Simulation summary

Crystal	Space group	Functional	Bulk modulus [GPa]
C4H4N8	#14	r2SCAN	12
Fe3Zr	#156	r2SCAN	143
spinel Sc2MgTe4	-	r²SCAN+rVV10	49
Ca2Ba2P2O	#139	r²SCAN+rVV10	55